With DFT-PBE, we obtain for a (010)-oriented surface of orthorhombic TiRe (space group Cmmm) (18.2 Å thick film) an electron work function of 4.75 eV. Calculations on a (010)-oriented surface of orthorhombic PdCuSn2 (space group Pnnm) (10.6 Å thick film) with RPBE yield an electron work function of 4.15 eV. Calculations on a (11-20) slab of HfSe (with a thickness of about 9 Å) with r2SCAN+SOC yield an electron work function of 3.50 eV. Calculations on a (100)-oriented surface of monoclinic NbWSi4 (space group C2/m) (12.0 Å thick film) with DFT-PBE yield an electron work function of 4.36 eV. With revPBE, we obtain for the (010) surface of MnP-type PdSi (space group Pnma) (6.9 Å film) an electron work function of 4.46 eV. With DFT-PBE, we obtain for a 2D sheet of HfSnSe4 an electron work function of 6.00 eV. Calculations on a (100) film of Sr4As2O (about 7 Å thick (on the ordered crystal's own axes)) with PBE+D3 yield an electron work function of 2.83 eV. With DFT-PBE, we obtain for a (010) slab of TiSi (approximately 8 Å thick, with Hf on the outermost Ti sites) an electron work function of 3.55 eV. With DFT (LDA), we obtain for a sheet of ZrSiTe (space group P4/nmm) (2 layers) (remark: doubtful) an electron work function of 4.92 eV. Calculations on the point defect Bi_Ti in a sheet of HfZrTiSe6 (1 out of 4) with WC yield an electron work function of 5.69 eV. Calculations on a (100)-oriented surface of epsilon-Ag3Sn (space group Pmmn) (7.3 Å thick film) with PBE+D3(BJ) yield an electron work function of 4.41 eV. Calculations on the (001) surface of MnP-type PdGe (space group Pnma) (6.2 Å film) with DFT-PBEsol yield an electron work function of 4.45 eV. With HSEsol, we obtain for a sheet of InGaO2 (remark: doubtful: this k-mesh is coarse for a metal) an electron work function of 4.26 eV. Calculations on a (11-20)-oriented surface of hexagonal Cu2SnBi (space group P-6m2) (8.5 Å thick film) with PBE+D3 yield an electron work function of 4.37 eV. With DFT-PBE, we obtain for a (100) slab of ordered W0.6Mo0.4 (≈13-Å-thick layer, film plane {211} in the underlying cubic frame) an electron work function of 4.34 eV. With DFT-PBE, we obtain for the (110) surface of FeRu (space group P4/mmm) (9.1 Å film) (remark: doubtful) an electron work function of 4.56 eV.